DFT results

compound & space group & case & theory & remark & result & experiment \\
\hline
TiSrSb & I4/mmm & -0.5% biaxial strain in the (110) plane & r²SCAN+SOC & - & near-Fermi-level density of states (DOS, window half-width ≈ 0.2 eV) 0.965 states/eV per atom; strain energy E$_{s}$ 0.470 meV/atom; average in-plane stress (σ$_{xx}$ + σ$_{yy}$)/2 (tensile > 0) -0.562 GPa & - \\
SnZnAl & P6$_{3}$mc & - & DFT-LDA & - & near-Fermi-level density of states (DOS, window half-width ≈ 0.2 eV) 0.329 states/eV per atom & - \\
CrB-type ScSi & - & at 7.5 GPa & r2SCAN meta-GGA & - & near-Fermi-level density of states (DOS, window half-width ≈ 0.2 eV) 0.461 states/eV per atom; average band velocity magnitude at E$_{F}$ 4.774 10⁵ m/s & - \\
ZnSnBaSb$_{2}$ & Cmc2$_{1}$ & at 1 GPa & BEEF-vdW & - & near-Fermi-level density of states (DOS, window half-width ≈ 0.2 eV) 0.133 states/eV per atom & - \\
ScRhPtAu & Pmmm & - & DFT (PBEsol) & - & near-Fermi-level density of states (DOS, window half-width ≈ 0.2 eV) 0.799 states/eV per atom; average band velocity magnitude at E$_{F}$ 3.274 10⁵ m/s; isotropic shear modulus μ (Hill approximation) 90.82 GPa; E$_{Hill}$ 236.3 GPa; directionally averaged bare plasma frequency 4.225 eV; direction-averaged ρλ 10.86 10⁻¹⁶ Ω m² & - \\
Sn$_{2}$Pb$_{2}$HgTe$_{5}$ & Imm2 & - & HSE06 hybrid DFT & - & near-Fermi-level density of states (DOS, window half-width ≈ 0.2 eV) 0.167 states/eV per atom & - \\
infinite-layer CuSrO$_{2}$ & P4/mmm & +3.6% uniaxial strain along [110] & AM05 & - & near-Fermi-level density of states (DOS, window half-width ≈ 0.2 eV) 0.188 states/eV per atom; average band velocity magnitude at E$_{F}$ 6.542 10⁵ m/s & - \\
AlZnAgSc & F-43m & +2% biaxial strain in the (001) plane & DFT-LDA & doubtful: the average over energy may be far from the value at the Fermi level itself, and can even change the other way & near-Fermi-level density of states (DOS, window half-width ≈ 0.2 eV) 0.309 states/eV per atom & - \\
In$_{5}$CuY & P4/mmm & - & DFT-LDA & - & near-Fermi-level density of states (DOS, window half-width ≈ 0.2 eV) 0.441 states/eV per atom & - \\
Co$_{4}$CuFeSc$_{2}$C$_{2}$ & I4/mmm & at 4 GPa & DFT (PBEsol) & - & near-Fermi-level density of states (DOS, window half-width ≈ 0.2 eV) 0.581 states/eV per atom & - \\
Nb$_{2}$TiSi$_{2}$C$_{5}$ & P3m1 & - & r2SCAN meta-GGA & - & near-Fermi-level density of states (DOS, window half-width ≈ 0.2 eV) 0.358 states/eV per atom & - \\
CdCu$_{3}$ & Pm-3m & on the lattice of Au3Cd & DFT (PBEsol) & - & near-Fermi-level density of states (DOS, window half-width ≈ 0.2 eV) 0.351 states/eV per atom; directionally averaged bare plasma frequency 8.156 eV; direction-averaged ρλ 8.477 10⁻¹⁶ Ω m² & - \\
GaTi$_{2}$ & I4/mmm & - & r2SCAN meta-GGA & - & near-Fermi-level density of states (DOS, window half-width ≈ 0.2 eV) 0.550 states/eV per atom; average band velocity magnitude at E$_{F}$ 3.564 10⁵ m/s; directionally averaged bare plasma frequency 3.662 eV; ω$_{p}$ (basal plane) 4.323 eV; ω$_{p}$ ∥ c 1.690 eV; direction-averaged ρλ 15.06 10⁻¹⁶ Ω m² & - \\
Ir$_{2}$MoTiY & I-4m2 & - & HSE12 & - & near-Fermi-level density of states (DOS, window half-width ≈ 0.2 eV) 0.518 states/eV per atom & - \\
CuCa$_{2}$O$_{3}$ & Immm & -3% uniaxial strain along [100] & r2SCAN meta-GGA & - & near-Fermi-level density of states (DOS, window half-width ≈ 0.2 eV) 0.115 states/eV per atom; strain energy E$_{s}$ 6.620 meV/atom; σ$_{uniaxial}$ (tensile > 0) -5.833 GPa & - \\
L10 FeNi & P4/mmm & - & HISS & doubtful: the cell isn't fully relaxed & near-Fermi-level density of states (DOS, window half-width ≈ 0.2 eV) 0.253 states/eV per atom; DOS spin polarization near E$_{F}$ -16.47 %; largest local spin magnetic moment μ$_{spin}$ 3.515 μB & Fe0.5Ni0.5 (alloy, Fm-3m): ordered moment 2.54 μB (single crystal, for Fe, 300 K, disordered, neutron scattering) \\